DFT results

Crystal; Space group; Theory; Electron λ_mfp (300 K, r2SCAN, any SOC correction applied) [nm]; Phonon contribution to the electrical resistivity at 300 K at the r2SCAN level, with any spin-orbit coupling (SOC) correction included [micro-ohm cm]; Line resistivity at 8 nm linewidth and 300 K (square cross-section, r2SCAN with any spin-orbit coupling correction) [micro-ohm cm]; Drude momentum relaxation time of electrons at 300 K in r2SCAN, with any spin-orbit coupling correction included [fs]; ρ_max/ρ_min over directions (r2SCAN, SOC-corrected where applicable); Lowest principal value of ρ_e-ph at 300 K from r2SCAN with any correction for spin-orbit interaction [micro-ohm cm]
hexagonal GaHf3N2; P6_3/mmc; the Boltzmann equation for a metal (on r2SCAN's electron-phonon coupling, with PBEsol's spin-orbit correction); 3.7; 60.66; 75.7; 8.9; 1.10; 58.80